With r2SCAN, we obtain for the (001) face of Ta8Pt in Fmmm (13.6 Å thick) an average distance from each atom to its closest neighbor of 2.768 Å, a slab thickness between the outermost nuclei of 11.36 Å and a shortest interatomic distance d_min of 2.748 Å. With r2SCAN, we obtain for the (001) surface of ZrAg4 in Immm (21.8 Å film) an average distance from each atom to its closest neighbor of 2.874 Å, a slab thickness between the outermost nuclei of 20.48 Å and a shortest interatomic distance d_min of 2.848 Å. With PBEsol, we obtain for a neutral vacant antimony site (Va_{Sb}) (site 1 of 2) in La5YSb6 in C2/m (relative to the pure elements, supercell of 36 atoms) a formation energy of 3.03 eV. Calculations on a neutral vacant gallium site (Va_{Ga}) (site 1 of 6) in InGa6Sb7 in P1 (relative to the pure elements, supercell of 28 atoms) with PBEsol yield a formation energy of 1.89 eV. Calculations on the (110) face of NaCuC2 in P4/mmm (15.8 Å thick) with r2SCAN yield a calculated E_gap of 1.25 eV. Calculations on a neutral vacant sulfur site (Va_{S}) (site 3 of 5) in a sheet of Sn2PtS5Se (cell size N_atoms = 27) with HSE12 yield a calculated max. energy gap near E_F of 2.095 eV and a calculated gap between the highest occupied and lowest unoccupied levels of 2.095 eV. Calculations on the (111) face of Mg2Si in Fm-3m (14.6 Å thick) with SevenNet-l3i5 (machine-learned potential) yield a surface energy σ of 0.47 J/m^2. With PBEsol+D3(BJ), we obtain for a bismuth-on-selenium substitution (Bi_{Se}) in TeSeF in P-1 (1-in-12 replacement) a calculated gap between the highest occupied and lowest unoccupied levels of 0.000 eV. With r²SCAN+D3(BJ), we obtain for Ir2AuZn3 in P2/m an atomic volume of 13.9 Å³/atom. With r2SCAN, we obtain for a cadmium-on-calcium substitution (Cd_{Ca}) in Sr2CaAu2 in P4/mbm (1-in-6 replacement) a near-Fermi-level density of states (DOS, window half-width ≈ 0.4 eV) of 0.575 states/eV per atom. With r2SCAN, we obtain for the (111) face of Co3Ni in Pm-3m (10.0 Å thick) a magnetic moment per atom of 1.54 μB per atom. Calculations on AuBi2As in R3m with PBEsol yield a K_0 of 72 GPa. Calculations on a lutetium-on-tantalum substitution (Lu_{Ta}) in wolframite-type ScTaO4 (x_Lu = 25%) with GAM yield a net spin magnetization integrated over the cell of 2 Bohr magnetons and a maximum local spin moment of 0.469 Bohr magnetons. Calculations on TiNbCAs in P-6m2 with rMS-RPBEl yield a near-Fermi-level density of states (DOS, window half-width ≈ 0.2 eV) of 0.308 states/eV per atom. With PBEsol, we obtain for an aluminum-on-silicon substitution (Al_{Si}) (next to 3 Mo, 5 Si and 2 W) in ordered W0.75Mo0.25Ge0.5Si1.5 in C2/m (1-in-18 replacement) a near-Fermi-level density of states (DOS, window half-width ≈ 0.4 eV) of 0.192 states/eV per atom. With PBEsol, we obtain for the (110) face of MoNi2Al in P4/mmm (5.7 Å thick) a surface energy σ of 2.43 J/m^2. With optB88-vdW, we obtain for a sheet of Hf2SnS6 in P-31m (2 layers) an electron affinity χ of 6.16 eV. With PBEsol, we obtain for the (001) face of Ti2Sn in Pnma (4.3 Å thick) a near-Fermi-level density of states (DOS, window half-width ≈ 0.2 eV) of 1.383 states/eV per atom. Calculations on ordered Sn4As3Se0.5S0.5 in Immm with SevenNet-0 (machine-learned potential) yield a ΔH_f of -0.16 eV atom⁻¹. With MACE-MPA-0 (machine-learned potential), we obtain for FeIr2Pd in R3m a minimum optical phonon frequency ω_min at the Γ point (imaginary modes negative) of 66.55 cm^-1. With HSE06, we obtain for the (010) face of RbVO3 in Pbcm (11.3 Å thick) (remark: doubtful: the run may have ended in a false, metastable or unconverged electronic or spin state) a valence band maximum below the vacuum level of 7.30 eV. Calculations on an indium-on-magnesium substitution (In_{Mg}) (13-fold site) in Mg6PtGa2 in P31m (1-in-36 replacement) with r2SCAN yield a substitutional energy of 0.18 eV. Calculations on the (11-20) face of CoNiCu2 in P-6m2 (7.4 Å thick) with r2SCAN yield a magnetic moment per atom of 0.57 μB per atom. Calculations on a neutral selenium-on-sulfur antisite defect (Se_{S}) (site 1 of 2) in Zn6S5Se in P31m (relative to the pure elements, supercell of 36 atoms) with MACE-MPA-0 (machine-learned potential) yield a formation energy of 0.26 eV.